DFT results

ZrIn2 [No. 141], DFT-r2SCAN optimised crystal structure by r²SCAN => ρ₀λ product along a (constant mean free path approximation) 21.5 ×10⁻¹⁶ Ω m², ρλ along the c axis at constant λ 32.5 ×10⁻¹⁶ Ω m², resistivity scaling figure of merit ρλ (constant-λ approximation, from orientation-averaged σ) 24.2 ×10⁻¹⁶ Ω m²
pseudomorphic Au on clean Ti-terminated TiN(111) by r2SCAN+rVV10 (remark: this method missed its lab check on wetting; the slab's magnetism may be an artefact) => wetting energy per atom for monolayer 1 (relative to unstrained bulk metal, negative if wetting is favorable) -0.94 eV, ΔE per atom for adding monolayer 2 from unstrained bulk metal -0.10 eV, ΔE per atom for adding monolayer 3 from unstrained bulk metal 0.10 eV, difference in surface energy between the 1 ML-covered and clean substrate, film atoms referenced to the bulk metal -1.95 J/m², Eb(1 ML) = (E_slab + N E_atom − EML/slab)/N 4.76 eV
Rh [No. 225], He interstitial at the (111) ISF by RPBE on r2SCAN geometries (remark: not checked against measurements) => ΔE_seg, most favourable site in the fault, negative values favouring segregation -0.167 eV
HfZrO4 [No. 2], substitutional H on the O site, ordered alloy, Wyckoff 2i, site environment 1 Hf + 2 Zr + 1 O, d_avg = 2.20 Å by r2SCAN with HSE06 band edges + a polaron self-interaction correction (remark: the carriers may be the host's own; a charge may not be stable; such peaks were too low in GaN; this method missed its lab check on levels) => peak photon energy emitted if hole capture by the 0 charge state is radiative 4.05 eV
reaction Ni(dmap)2* + H* → Ni(dmap)* + Hdmap* on Al/Ni-terminated NiAl(110), Hdmap: 1-dimethylamino-2-propanol, dmap: 1-dimethylamino-2-propoxide by RPBE//rev-vdW-DF2 (remark: a lower path, on which other bonds change too, may exist; only an estimate, as no saddle converged) => ΔE‡ from the separately adsorbed reactants 0.54 eV
gaseous TiCl2(NEt2)⁻, triplet, anion of: dichloro(diethylamido)titanium by ωB97X-D3(BJ) => Ti Hirshfeld charge 0.18 e, Hirshfeld charge q(Cl) per atom -0.41 e, net charge on the diethylamido moiety from Hirshfeld population analysis -0.36 e, Hirshfeld spin population ρ_spin(Ti) 1.82, Hirshfeld spin on each Cl 0.04, Hirshfeld spin population of the diethylamido group 0.12
gaseous SeMe(SMe), name: (methanethiolato)(methyl)selenium by ωB97M-V//ωB97X-D3(BJ) (remark: not checked against measurements) => vertical ionisation energy (VIE) 8.60 eV, adiabatic ionization energy (AIE) 7.87 eV, EA_ad 0.36 eV, negative-ion vertical detachment energy 1.76 eV
wurtzite BeO [No. 186], substitutional La on the Be site by r2SCAN with HSE06 band edges (remark: a further charge may be stable; this method missed its lab check) => minimum stable charge state 0.00 e
BPSG dielectric containing three boron and two phosphorus atoms per 14 silicon atoms (represented by Si28B6P4O75), reaction B-O + H2O → B-OH + H-O of one molecule with one B-O bond, local environment of one typical 1.35 Å bond: 3 O around the attacked B, 1 B and 1 Si around the departing O, with a 142° bond angle at the latter by transition-state theory on r2SCAN+rVV10 (remark: not checked against measurements; the glass is a bond-switching model; no tunnelling or back reaction) => log₁₀(k0/s⁻¹) at 900 °C, with the zero-point term absorbed into the prefactor k0 12.0
MoP [P-6m2], free-standing 3.02 nm thick (0001) film, 19 atomic layers, both faces P-terminated, 300 K, current along [11-20] by PBEsol on rescaled r2SCAN geometries (remark: not checked against measurements) => ballistic Landauer conductance per unit width at μ − EF = -0.2 eV 20.6 G₀/nm, ballistic Landauer conductance per unit width at μ − EF = -0.1 eV 20.9 G₀/nm, ballistic Landauer conductance per unit width at μ − EF = +0.1 eV 23.6 G₀/nm, ballistic Landauer conductance per unit width at μ − EF = +0.2 eV 22.6 G₀/nm
substitutional hydrogen on an oxygen site (H_O) in amorphous InGaZnO4, charge state 0, H bonded to Ga (1.73 Å) and In (2.05 Å), closest O 2.45 Å away from H by r²SCAN (remark: a learned potential made the glass) => q_Bader(H) -0.52 e
a single Cu adatom on W(110), unreacted with the surface by GGA-PBEsol (remark: the same calculation in r2SCAN+rVV10 missed its lab check) => atomic binding energy to the surface, referenced to the atom in vacuum (positive if bound) 3.88 eV
gas-phase DEA channel Ru(CO)4 + e⁻ → Ru(CO)3⁻ + CO by PBE0-D3(BJ)//ωB97X-D3(BJ) (remark: not checked against measurements) => thermochemical onset at 0 K 0.01 eV
wurtzite AlN [P63mc], O on N's site next to a vacancy of Al, charge +1, spin 3/2, about Cs symmetry, nucleus: Al with 4 N at 1.87 to 1.88 Å, 1.88 Å from the atom with the most spin, mean of 2 alike, the higher in isotropic coupling's size of 2 such by DD-PBE0 on HSE06 geometries (remark: a state with opposed spins is lower; the ground state is unsure; the sign means little, as η is near 1) => ²⁷Al quadrupolar coupling constant -2.80 MHz
clean Si(001)-(2×1) surface, gain peak (mostly the Si-H stretch of SiH bonded to Ge and two Si) in the infrared difference spectrum (after less before, reacting groups only, field normal to the surface, 20 cm-1 line width) of the step SiH3CH3(g) → SiH2CH3* + H* (at the two atoms of one dimer (bare Si and bare Ge)), in-plane cell area of 2.4 nm² by r2SCAN+rVV10 (remark: not checked against measurements; this method's intensities are noisy on Si and Ge, and weak ones by twofold or more; the product may have lower forms) => increase in IIR per cell, reported as one line of the same peak amplitude 9.9 km/mol
water attack in the aqueous phase that breaks the Si–Si bond of SiF2-Si on a (100)-type edge of a ten-atom silicon cage passivated with hydrogen, pure water, 3 explicit water molecules added, via the associative pathway by ωB97M-V/C-PCM//B3LYP-D4 (remark: this method missed its lab check) => Δ‡G at 25 °C (greatest increase from the reactants or any preceding local minimum) 70.5 kJ/mol, log10 of the Eyring rate constant per bond (s⁻¹) in pure water at 25 °C 0.4
anatase-phase TiO2/HfO2 superlattice with (100) interfaces, 1 and 1 cation planes in turn, stress-free, space group P21/m, the ideal anatase cell's axes, single domain at 0 K and fixed strain by GGA-PBEsol (remark: the same calculation in r2SCAN+rVV10 missed its lab check) => orientationally averaged static dielectric constant 30.7, out-of-plane static relative permittivity 22.3, εa(0) 22.5, static permittivity εb 52.0, c-axis static κ 17.5
4H-SiC (P63mc) with P on 6.25% of the Si sites (3.0×10²¹ cm⁻³), periodic array of neutral dopants, site beside 4 C (quasi-cubic), at the undoped r2SCAN lattice, site symmetry 3m, no spin-orbit coupling by HSE06 on r2SCAN geometries (remark: this method missed its lab check; another form is close in energy, and other methods may prefer it) => calculated change in the gap between the host-like VBM and CBM on doping -0.101 eV
reaction ZrCl4(g) + Si2H6(g) → Zr(SiH3)Cl3(g) + SiH3Cl(g) by PW6B95-D3(BJ)//ωB97X-D3(BJ) (remark: not checked against measurements) => enthalpy of reaction at 298 K 109.6 kJ/mol
transition state of the first step of aqueous silicon–nitrogen bond cleavage by H3PO4 in the silicon nitride model compound Si(NH2)2F–NHSiH3, 3 further explicit waters, etchant at 1 mol/L, associative path; at this point: Si-O forms by ωB97M-V/SMD//B3LYP-D4 => Wiberg bond index of the Si–N bond to the leaving group 0.83, central Si atomic charge (IAO) 1.89 e, leaving N atom charge (IAO) -1.20 e, bond order (Wiberg) of the nascent Si–O bond 0.07
vacuum-separated ZrO2 (101) slab containing 8 cation planes and constructed from the non-centrosymmetric orthorhombic structure (space group Pca2_1), polar direction c, strained +3% along both in-plane directions, no surface passivation by one-shot HSE06 on r2SCAN+rVV10 orbitals and geometries (remark: not checked against measurements) => energy of the bulk counterpart under the same strain above the strain-free bulk P21/c phase 126.4 meV per cation
H–I bond cleavage in adsorbed HI, leaving H* and I*, on IrAl(110) with mixed Al/Ir termination by rev-vdW-DF2 (remark: this method missed its lab check; the saddle is mainly another motion than the bond's breaking) => Ea from the adsorbed reactant 0.01 eV, TS energy vs. gas-phase reactant -0.61 eV
reaction SiCl2SiCl3* → SiCl3* + SiCl2* on Si-terminated tetragonal MoSi2(112) precovered with 3.2 CH per nm², in-plane cell area 1.24 nm² by RPBE//rev-vdW-DF2 (remark: the surface itself rearranges; the barrier may be too high, as the path starts above the reactants' lowest state) => reverse reaction barrier with respect to separately adsorbed products 2.09 eV
dissociative attachment of a free electron to MoO2Br (gas phase, products MoOBr⁻ and O) by PBE0-D3(BJ)//ωB97X-D3(BJ) (remark: not checked against measurements; a ground state's spin is unsure) => thermochemical onset at 0 K 4.69 eV